As9Se2S4 (P-1)
functional: rev-vdW-DF2
mean distance from S to its 3 nearest neighbours: 2.573 Å

ordered WTe1.5S0.5 (Cm)
functional: r2SCAN+rVV10
mean distance from S to its 3 nearest neighbours: 2.423 Å
mean distance from Te to its 3 nearest neighbours: 2.720 Å

AlTaSe3S (C2/m)
functional: r2SCAN+D3(BJ)
mean distance from S to its 3 nearest neighbours: 2.413 Å
mean distance from Se to its 3 nearest neighbours: 2.572 Å

ZrTiSe2S2 (P2/m)
functional: r2SCAN+D3(BJ)
mean distance from S to its 3 nearest neighbours: 2.488 Å

SnGeSeS (Pc)
functional: r2SCAN+rVV10
mean distance from S to its 3 nearest neighbours: 2.542 Å
mean distance from Se to its 3 nearest neighbours: 2.660 Å

ScSbS3 (P21/m)
functional: HSE06+D3
mean distance from S to its 3 nearest neighbours: 2.578 Å

PtTeSe3S (P1)
functional: r2SCAN+rVV10
mean distance from S to its 3 nearest neighbours: 2.548 Å

ScBi2S4Cl (C2/m)
functional: DFT (PBEsol)
mean distance from S to its 3 nearest neighbours: 2.630 Å

Mn2As2Se5S3 (P1)
functional: r2SCAN+rVV10
mean distance from S to its 3 nearest neighbours: 2.412 Å

Rb2Cd2OSeS (P-1)
functional: HSE06 hybrid DFT
mean distance from S to its 3 nearest neighbours: 2.609 Å

HfTiSnS6 (Cm)
functional: HSE06+D3
mean distance from S to its 3 nearest neighbours: 2.506 Å

Na2Li2ZrS4 (C2/m)
functional: HSE06 hybrid DFT
mean distance from S to its 3 nearest neighbours: 2.469 Å